Computed values

MnAl$_2$Ga (P6$_3$/mmc), spins up-up-down-down
functional: r2SCAN
density of states within about 0.4 eV of the Fermi level: 0.464 states/eV per atom
largest spin moment on one atom: 2.253 μB